Pt2InSn in P63/mmc
functional: DFT-r2SCAN
average volume per atom: 19.2 Å^3/atom

NiSi2Zr in #63
functional: DFT-PBEsol
average volume per atom: 14.3 Å^3/atom

Ba2HgO3 in #166
functional: DFT-r2SCAN
average volume per atom: 22.7 Å^3/atom

PaPt5 in #164, no spin
functional: DFT-r2SCAN
average volume per atom: 17.1 Å^3/atom